1T-niobium(IV) telluride [#164], (0001)-oriented surface
functional: r2SCAN+rVV10
surface energy: 0.20 J/m²

BaGeSb2 [I-42d], (110) surface
functional: r²SCAN
surface energy: 0.32 J/m²

O6TcTi2 [#12], (001)-oriented surface
functional: r²SCAN
surface energy: 0.73 J/m²

As4HgIn2Sn [#121], (103)-oriented surface
functional: r2SCAN+rVV10
surface energy: 0.66 J/m²

H2MgMn2Na2P2 [#139], (107)-oriented surface
functional: r²SCAN
remark: may be polar
surface energy: 0.74 J/m²

C3Si2Ti5 MAX phase, (10-11)-oriented surface
functional: r²SCAN
surface energy: 2.33 J/m²

AlCo2Fe [#123], (102)-oriented surface
functional: r²SCAN
surface energy: 2.48 J/m²

half-Heusler AsLiMn, (111)-oriented surface
functional: r2SCAN+rVV10
remark: may be polar
surface energy: 0.81 J/m²

CoFe2P2W [#31], (110)-oriented surface
functional: r²SCAN
surface energy: 2.01 J/m²

LiTlBr4 [P21/c], (13-3) surface
functional: r2SCAN+rVV10
surface energy: 0.16 J/m²

RuO2 [Pa-3], (221) surface
functional: r²SCAN
surface energy: 1.71 J/m²

silver metasilicate (Ag2SiO3) [#19], (010)-oriented surface
functional: r²SCAN
surface energy: 0.81 J/m²